In$_{5}$Zn$_{2}$Zr$_{4}$ (P2/m, No. 10) by DFT-HSE06 -> elastic Debye temperature 335.3 K
ScAgSnS4 (Imma) by DFT-r2SCAN -> elastic Debye temperature 284.8 K
Nb5Ni (Cmmm) by DFT-PBEsol -> elastic Debye temperature 339.1 K
BiAgPd$_{4}$Ni$_{2}$ (P4/mmm, No. 123) by PET-OMat-S (machine-learned potential) -> elastic Debye temperature 249.6 K
NiPS (Pca2$_{1}$, No. 29) by DFT-PBEsol -> elastic Debye temperature 521.4 K
Au$_{2}$AgRbSe$_{2}$ (C2/m, No. 12) by PET-OMat-S+D3(BJ) (machine-learned potential) (remark: doubtful: it relaxed to a cell whose proportions differ from the given one's by over 8%) -> elastic Debye temperature 118.7 K
AuAgTe (C2/m, No. 12) by DFT-PBEsol -> elastic Debye temperature 135.1 K
Sc2PBi (R-3m) by DFT-PBEsol -> elastic Debye temperature 242.4 K
La3Au2Si4 (C2/m) by DFT-PBEsol -> elastic Debye temperature 322.6 K
In$_{2}$B$_{2}$PAs$_{3}$ (Cm, No. 8) by PET-OMat-S (machine-learned potential) -> elastic Debye temperature 332.3 K
Ga$_{3}$Cd$_{2}$ZnV (C2/m, No. 12) by PET-MAD-S 1.6 (machine-learned potential) -> elastic Debye temperature 301.9 K
TaBaNO$_{2}$ (Imma, No. 74) by MACE-MPA-0 (machine-learned potential) -> elastic Debye temperature 478.5 K
Rb2GeClBr3 (Immm) by DFT-PBEsol -> elastic Debye temperature 157.6 K
BaPbRhGe2 (Fmm2) by DFT-r2SCAN -> elastic Debye temperature 235.4 K
ordered W$_{0.5}$Mo$_{0.5}$Ge (P-6m2, No. 187) by DFT-PBEsol -> elastic Debye temperature 400.4 K
GaBiTeO$_{6}$ (P312, No. 149) by DFT-PBEsol -> elastic Debye temperature 424.8 K
AlAgSiTe$_{3}$Se (P1, No. 1) by DFT-r2SCAN -> elastic Debye temperature 204.5 K
SrNiAl2 (R-3m) by DFT-PBEsol -> elastic Debye temperature 360.1 K
CoCrMn$_{7}$ (Fmm2, No. 42) by MEAM (force field) -> elastic Debye temperature 348.0 K
ZnAg$_{2}$La (R-3m, No. 166) by DFT-PBEsol -> elastic Debye temperature 212.8 K
Rb4Al3InBi4H4 (P3m1) by MACE-MPA-0 (machine-learned potential) -> elastic Debye temperature 147.6 K
SnTiBa$_{2}$O$_{6}$ (Fm-3m, No. 225) by DFT-PBEsol -> elastic Debye temperature 547.3 K
Mo$_{3}$Nb (Immm, No. 71) by DFT-PBEsol -> elastic Debye temperature 443.5 K
In$_{3}$AuLa (Fmm2, No. 42) by DFT-r2SCAN -> elastic Debye temperature 212.1 K
AlZnY$_{2}$ (P4/mmm, No. 123) by DFT-PBEsol -> elastic Debye temperature 335.7 K
Sn$_{3}$Ir$_{2}$ (C2/c, No. 15) by DFT-PBEsol -> elastic Debye temperature 210.4 K
FeMn$_{3}$B$_{3}$C (Pm, No. 6) by MACE-MPA-0 (machine-learned potential) -> elastic Debye temperature 776.8 K
SnIrRuTi (Imm2, No. 44) by DFT-r2SCAN -> elastic Debye temperature 386.8 K
InAu$_{3}$Pd (Cmcm, No. 63) by DFT-PBEsol -> elastic Debye temperature 192.2 K
Al$_{2}$Ti$_{6}$PN (C2/m, No. 12) by SevenNet-0 (machine-learned potential) -> elastic Debye temperature 414.9 K
YbCs$_{2}$Br$_{3}$Cl (Immm, No. 71) by DFT-r2SCAN -> elastic Debye temperature 134.8 K
GaIn$_{4}$AsSb$_{4}$ (R3m, No. 160) by DFT-PBEsol -> elastic Debye temperature 208.6 K